formula	space group	case	functional	remark	result
Li2CuAs	F-43m, cubic	-	BLYP	doubtful: the gap is so narrow that the bands may be crossed or inverted	calculated direct band gap 0.041 eV
MgZn4Se3Te2	R3m, rhombohedral	(0001) in-plane biaxial strain of +2%	PBEsol	without LO-TO splitting	highest-frequency Γ mode without LO–TO splitting 301 cm-1
TiCoAl	I4mm	-	LDA	-	average volume per atom 12.8 Å³/atom
LiYPdSi	F-43m	-	SevenNet-0 (machine-learned potential)	-	vL (polycrystal) 4.271 km/s; transverse wave speed cT in a polycrystalline solid 1.341 km/s; Debye temperature from elastic constants 176.9 K